Simulation summary

Formula	Space group	Case	Theory	Remark	Result	experimental value
ZnCdTe2	Pmm2, No. 25	-1% biaxial strain in the (001) plane	GW (G0W0@r2SCAN)	-	calculated bandgap 1.90 eV	-
Na2MoF5	P4/mmm	-	TPSS	not the ground state	net spin moment 0.38 μ_B/atom	-
W3Ta4	P6/mmm, No. 191	-	SevenNet-l3i5 (machine-learned potential)	-	stiffness matrix element C44 26.09 GPa; Poisson's ratio (Hill) 0.412; longitudinal sound velocity v_l (polycrystalline) 4.078 km s⁻¹; transverse sound velocity v_t of the polycrystalline aggregate 1.574 km s⁻¹; θ_D from the mean sound velocity 202.7 K	-
Al2InScN4	C2/m, No. 12	-	DFT (PBEsol)	-	volume per atom 10.1 Å3/atom	-
CuNi3Mn2	P4/mmm, No. 123	-	HSEsol	doubtful: it relaxed to a cell whose proportions differ from the given one's by over 8%	mean density of states in a window of roughly ±0.4 eV centred on E_F 0.248 states/eV per atom; maximum site-projected spin moment 4.179 Bohr magnetons	-
Zn3SeC3	P-6m2, No. 187	-	HSE06 hybrid DFT	without LO-TO splitting	highest optical phonon frequency at Γ 1535 1/cm	-
LaPtSb	P63mc	-	DFT-LDA	-	E_form -1.18 eV/atom	-
In3CuSb2S2	P-4m2, No. 115	-	PBEsol+D3(BJ)	-	volume per atom 26.0 Å3/atom	-
aluminium selenide (Al2Se3)	Imm2, No. 44	-	DSH	-	calculated bandgap 2.96 eV	Al2Se3 (defect wurtzite, P63mc): band gap 3.1 eV (300 K)
manganese mononitride (MnN)	P-62m, No. 189	-	SevenNet-0 (machine-learned potential)	-	lowest zone-center optical phonon frequency (negative if imaginary) 55.53 1/cm	-
Nb2TaN3	R32, No. 155	-	HSE06 hybrid DFT	-	calculated bandgap 0.00 eV	-
Ti3SeO5	P31m, No. 157	-	DD-PBE0	-	calculated lowest direct bandgap 3.294 eV	-